DFT results

formula, symmetry, case, observed, method, result
ilmenite-type CdSnO3, -, "Cr_{Sn} center, 1 in 8", -, HSE06, calculated gap between filled and empty levels 2.406 eV; net spin moment of the cell 2 μB; largest spin moment on one atom 2.057 μB
Ti6Co7Al16, Fm-3m, "Co_{Ti}^× center, 29-atom cell", -, N12, density of states within about 0.4 eV of the Fermi level 0.588 states/eV per atom
ScRhCuSi2, I-4m2, "(100) face, 5.7 Å film", -, PBEsol, work function 4.44 eV
Li2PtH6, Fm-3m, "Ga_{Pt} center, 1 in 8", -, PBEsol, substitution energy 4.85 eV
SrPd12, Immm, "Cu_{Pd} center (site 2 of 3), 1 in 24", -, PET-OMat-S (machine-learned potential), substitution energy -0.02 eV
Pt4Ni4Ga, I4/mmm, "(110) face, 11.1 Å film", -, GAM, density of states within about 0.2 eV of the Fermi level 1.212 states/eV per atom; spin polarisation near the Fermi level -60.54 %; largest spin moment on one atom 0.697 μB
NbRuIr2, P4/mmm, "Co substituting for Ir, 1 in 16", -, HSE06, density of states within about 0.4 eV of the Fermi level 0.482 states/eV per atom
InAlTe3, Cc, -, -, HSE06, shortest distance between two atoms 2.550 Å
KIrSe2, R-3m, -, -, N12-SX, calculated smallest direct gap 2.200 eV; hole mass (harmonic mean over directions) 0.836 m_e
MgAu2F8, C2/m, "nanosheet, 1 layer", -, HSE06+D3, cleavage energy 0.27 J/m²
kyanite (Al2SiO5), -, "Mo_{Si} center (site 2 of 2), 1 in 4", "undoped Al2SiO5 (kyanite, P-1): band gap 9.4 eV (300 K, normal-incidence specular reflectance)", DSH, calculated widest gap near the Fermi level 5.696 eV; calculated gap between filled and empty levels 5.696 eV; net spin moment of the cell 2 μB; largest spin moment on one atom 1.156 μB
VNbO4, P-42_1m, "(100) face, 4.7 Å film", -, r2SCAN, surface energy 1.12 J/m²
BaSrSnO4, Cmcm, "Na substituting for Sr, 1 in 6", -, r2SCAN, calculated widest gap near the Fermi level 3.368 eV; calculated gap between filled and empty levels 0.000 eV
Pb3SnS4, Pmn21, -, -, vdW-DF-cx, calculated widest gap near the Fermi level 0.704 eV; calculated gap between filled and empty levels 0.704 eV
ordered Mg0.5Zn0.5InSiN3, P1, -, -, r2SCAN, energy of formation -0.76 eV per atom
Mg5Sc6Al, Cmmm, "Sn_{Mg} center (next to 6 Mg and 8 Sc), 1 in 15", -, HSE06, density of states within about 0.4 eV of the Fermi level 0.657 states/eV per atom